Crystal; Symmetry; Functional; Remark; net spin moment [Bohr magnetons per atom]
CoGaGeO5; No. 9; r2SCAN+U; -; 0.0
Mn4OsIr2Ga; No. 119; r2SCAN; -; 0.0
MgTi3O4; No. 146; r2SCAN+U; the magnetic order is undecided; 0.0
Co3In2P4; No. 26; r2SCAN+rVV10; -; 0.0
Sc2RhSi2; No. 12; r2SCAN; -; 0.0
LiCo2F6; C2; r2SCAN+U; the magnetic order is undecided; 0.0
HfV6Rh; P1; r2SCAN; -; 0.0
Ag3ScO3; No. 2; r2SCAN; -; 0.0